NaHClBr [Cm], -0.75% biaxial strain in the (100) plane by r2SCAN+D3(BJ) => lowest zone-centre optic mode frequency (negative when imaginary) 75.33 1/cm, mean electronic dielectric constant ε_∞ 2.495, polarization-averaged long-wavelength refractive index 1.580
C54 TiGe2 [Fddd] by PET-OMat-S (machine-learned potential) => lowest zone-centre optic mode frequency (negative when imaginary) 94.14 1/cm